Calculated properties

Crystal, Space group, Case, Functional, Result
CsMgScS3, Cmcm, -, r2SCAN+rVV10, average volume per atom 26 A^3/atom
Zn23Be2S24, P1, neutral Zn vacancy, r²SCAN, vacancy-induced Δμ_tot 0.00 Bohr magnetons
HfRe3N6, "P63/mcm, No. 193", -, PBEsol, shear modulus 136 GPa; Young's modulus 344 GPa
Cs2SiTe3, "C2/m, No. 12", -, r2SCAN+rVV10, formation energy per atom -0.8 eV per atom